DFT results

| compound | case | theory | remark | result |
|---|---|---|---|---|
| bare ruthenium(0001) | H2O adsorbed on a full inhibitor layer of octylphosphonic acid (bound by OctPO3H2 → PC8H18O3* + ½ H2; 5.7 per nm²), 1.57 nm² supercell, gas pressure 10 Pa | transition-state theory on rev-vdW-DF2//r²SCAN+rVV10 | r2SCAN+rVV10 missed its lab check on layers' densities and losses; includes a rearrangement of the surface | log10 of the equilibrium fractional coverage by the intact molecule, ignoring reactions (250 °C) -3.9 |
| a-SiO2 (4.1 OH/nm²) | reaction O-[C3H9Si]* + Si(NCO)4 → O-Si(NCO)3* + [C3H9Si]NCO at a full inhibitor layer of (dimethylamino)trimethylsilane (bound by SiMe3(NMe2) + H* → SiC3H9* + C2H7N; 2.8 per nm²), less one molecule per cell,, 1.45 nm² supercell, gas pressure 10 Pa | transition-state theory on HSE06-D3(BJ)//r²SCAN+rVV10 | not checked against measurements; one patch of a glass that a learned potential made; the slab has a lower form; with estimated vibrations | log10 of the net rate per site in s⁻¹, ignoring competing reactions (150 °C) -22.9; log10 of the net rate per site in s⁻¹, ignoring competing reactions (250 °C) -19.0; log10 of the net rate per site in s⁻¹, ignoring competing reactions (350 °C) -16.4 |
| bare TiN(100) | reaction [C6H9]* + RuO4 → [C6H9]O2RuO2* at a full inhibitor layer of 1-hexyne (bound by BuCCH → C6H9* + ½ H2; 5.6 per nm²), less one molecule per cell,, 1.78 nm² cell, gas at 10 Pa | transition-state theory on r²SCAN+rVV10 | not checked against measurements; an unconfirmed saddle; its electronic state is in doubt; other bonds change too; with estimated vibrations | log10 of the reverse rate constant in s⁻¹ (250 °C) 10.4; log10 of the reaction probability per collision (250 °C) 0.0 |
| disordered RuO2 on Ru(0001) with an OH density of 3.8 nm⁻² (ruthenium native-oxide model) | bis(ethylcyclopentadienyl)ruthenium adsorbed on a full inhibitor layer of bis(dimethylamino)dimethylsilane (bound by SiMe2(NMe2)2 + H* → SiC4H12N* + C2H7N; 1.9 per nm²), less one molecule per cell,, cell footprint 1.57 nm² | transition-state theory on r²SCAN+rVV10 | not checked against measurements; its electronic state is in doubt; one patch of a glass that a learned potential made; with estimated vibrations | Arrhenius activation energy of molecular desorption (250 °C) 0.75 eV; log10 of the prefactor of molecular desorption in s⁻¹ (250 °C) 18.2; log10 of the rate constant of molecular desorption in s⁻¹ (150 °C) 9.2; log10 of the rate constant of molecular desorption in s⁻¹ (250 °C) 11.0; log10 of the rate constant of molecular desorption in s⁻¹ (350 °C) 12.1 |
| a-WO3 with 4.1 OH/nm² (W native oxide model) | reaction O-[C6H11]* + MoO2Cl2 → O-MoOCl2(O[C6H11])* at a full inhibitor layer of 3-hexyne (bound by hexyne + H* → C6H11*; 2.7 per nm²), less one molecule per cell,, 1.46 nm² supercell, gas pressure 10 Pa | transition-state theory on HSE06-D3(BJ)//r²SCAN+rVV10 | not checked against measurements; one patch of a glass that a learned potential made; with estimated vibrations | log10 of the rate constant of the reaction from the adsorbed state in s⁻¹ (400 °C) -7.4 |
| bare copper(100) | tetrakis(dimethylamido)hafnium adsorbed on a full inhibitor layer of aniline (bound by aniline → C6H6N* + ½ H2; 3.9 per nm²), cell footprint 1.01 nm² | transition-state theory on optB88-vdW//r²SCAN+rVV10 | not checked against measurements; with estimated vibrations | Arrhenius activation energy of molecular desorption (250 °C) 0.92 eV; log10 of the rate constant of molecular desorption in s⁻¹ (150 °C) 8.1; log10 of the rate constant of molecular desorption in s⁻¹ (250 °C) 10.2; log10 of the rate constant of molecular desorption in s⁻¹ (350 °C) 11.6 |
| hydroxylated monoclinic HfO2(-111) slab with a terminal OH density of 2.3 nm⁻² and a bridging OH density of 2.3 nm⁻² | MoO2Cl2 adsorbed on a full inhibitor layer of butanethiol (bound by BuSH + OH* → C4H9S* + H2O; 3.8 per nm²), cell footprint 1.31 nm² | rev-vdW-DF2//r²SCAN+rVV10 | not checked against measurements | molecular adsorption energy (negative if bound) -0.92 eV |
| bare tungsten(110) | reaction [C6H6N]* + MoCp2H2 → H* + [C6H6N]MoH(C5H5)2* (MoCp2H2 = bis(cyclopentadienyl)dihydridomolybdenum) at a full inhibitor layer of aniline (bound by aniline → C6H6N* + ½ H2; 2.7 per nm²), 1.48 nm² supercell, gas pressure 10 Pa | transition-state theory on optB88-vdW//r²SCAN+rVV10 | not checked against measurements; from a constrained structure, not a true saddle; the product can fall back, so it assumes a further step that takes 1 s; the true top may be higher; with estimated vibrations | log10 of the net rate per site in s⁻¹, ignoring competing reactions (150 °C) -8.3; log10 of the net rate per site in s⁻¹, ignoring competing reactions (250 °C) -8.9; log10 of the net rate per site in s⁻¹, ignoring competing reactions (350 °C) -9.7 |
| wurtzite-type CoO(0001) surface with a bridging OH coverage of 5.7 nm⁻² (model of the native oxide of Co) | MoO2Br2 adsorbed, cell footprint 1.40 nm² | optB88-vdW//r²SCAN+rVV10 | not checked against measurements; includes a rearrangement of the surface; this method nearly closes the oxide's gap | molecular adsorption energy (negative if bound) -2.97 eV |
| Ru(0001) with a complete fcc-hollow H monolayer versus amorphous SiO2 having a surface OH density of 4.1 per nm² | initial uptake of MoOCl4 with no inhibitor, gas-phase precursor at a pressure of 10 Pa | transition-state theory on optB88-vdW//r²SCAN+rVV10 (no better than guessing on published processes) | r2SCAN+rVV10 missed its lab check on sticking probabilities; first steps on ideal surfaces, not a film's selectivity; one patch of a glass that a learned potential made; the limits are for a further step that takes 1 s or no time; the slab has a lower form; this approach missed its lab check on selectivity; uptake on H-covered Ru may be too low | lower limit of log10 of the uptake rate on H-covered Ru over that on SiO2 (250 °C) -13.5; lower limit of log10 of the uptake rate on H-covered Ru over that on SiO2 (400 °C) -13.0; lower limit of log10 of the uptake rate on H-covered Ru over that on SiO2 (550 °C) -12.6; upper limit of log10 of the uptake rate on H-covered Ru over that on SiO2 (250 °C) -2.4; upper limit of log10 of the uptake rate on H-covered Ru over that on SiO2 (400 °C) -1.7; upper limit of log10 of the uptake rate on H-covered Ru over that on SiO2 (550 °C) -1.1 |
| bare TiC(100) | reaction Hf(NMe2)4 → Hf(NMe2)3* + NMe2* (Hf(NMe2)4 = tetrakis(dimethylamido)hafnium), 1.21 nm² cell, gas at 10 Pa | transition-state theory on r²SCAN+rVV10 | this method missed its lab check on sticking probabilities; crowded by its periodic images | Arrhenius activation energy of the reaction from the adsorbed state (250 °C) 1.15 eV; log10 of the prefactor of the reaction from the adsorbed state in s⁻¹ (250 °C) 13.6; log10 of the rate constant of the reaction from the adsorbed state in s⁻¹ (250 °C) 2.5; log10 of the reverse rate constant in s⁻¹ (250 °C) 5.7; log10 of the forward rate per site in s⁻¹, ignoring the reverse reaction (250 °C) 2.5 |
| hydroxylated rutile SnO2(110), with 4.7 terminal OH and 4.7 bridging OH per nm² | reaction O-H* + HfCp(NMe2)3 → O-Hf(NMe2)3* + CpH (with further changes of bonds; HfCp(NMe2)3 = (cyclopentadienyl)tris(dimethylamido)hafnium), 1.29 nm² cell | r²SCAN+rVV10 | not checked against measurements; sensitive to the slab's thickness; the gaseous product is hardly bound there | reaction energy (from the separated reactants to the adsorbed products) 0.06 eV |